Relaxed structures from a DFT study of the gas-phase ligand exchange TaH(CH3)2Cl2 + AlH3 → TaH2(CH3)Cl2 + AlH2(CH3)

They can include metastable forms and fragments. Learned potentials proposed many of the starting structures.

The products' complex (1 Al, 2 C, 2 Cl, 10 H and 1 Ta atoms, singlet), relaxed in ωB97X-D3(BJ):
16
pbc="F F F"
Ta 1.135 0.709 0.249
C -1.406 -1.726 1.581
H -0.607 -1.469 2.298
H -2.366 -1.469 2.058
H -1.385 -2.822 1.452
C 0.635 1.267 -1.8
H 0.529 2.366 -1.836
H 1.498 1.015 -2.442
H -0.267 0.815 -2.236
Cl 0.732 2.047 2.059
Cl 2.775 -0.788 0.796
H 2.316 1.832 -0.363
Al -1.193 -0.807 -0.124
H 0.465 -0.893 -0.522
H -0.763 0.805 0.241
H -2.099 -0.884 -1.412

The reactants' complex (1 Al, 2 C, 2 Cl, 10 H and 1 Ta atoms, singlet), relaxed in ωB97X-D3(BJ):
16
pbc="F F F"
Ta 0.532 0.086 -0.736
C -1.434 0.008 -1.568
H -1.356 0.497 -2.555
H -2.15 0.571 -0.947
H -1.818 -1.013 -1.7
C 0.341 1.541 0.847
H 1.298 2.054 1.035
H -0.08 1.224 1.81
H -0.343 2.282 0.386
Cl 1.515 1.667 -2.09
Cl 1.487 -1.844 -1.597
H 1.503 -0.598 0.715
Al 0.388 -1.551 1.591
H 0.691 -3.091 1.43
H 0.072 -0.875 2.987
H -0.646 -0.958 0.394

An intermediate (1 Al, 2 C, 2 Cl, 10 H and 1 Ta atoms, singlet), relaxed in ωB97X-D3(BJ):
16
pbc="F F F"
Ta 0.593 -0.135 -1.082
C -1.549 0.031 -1.057
H -1.738 1.02 -1.518
H -2.101 -0.043 -0.111
H -1.933 -0.738 -1.751
C 0.542 1.093 0.891
H 0.752 1.065 1.981
H -0.316 1.77 0.77
H 1.455 1.592 0.523
Cl 1.362 1.721 -2.233
Cl 0.939 -1.859 -2.529
H 1.827 -0.816 -0.042
Al 0.167 -0.895 1.552
H 1.362 -1.488 2.402
H -1.288 -0.793 2.186
H -0.074 -1.526 0.019
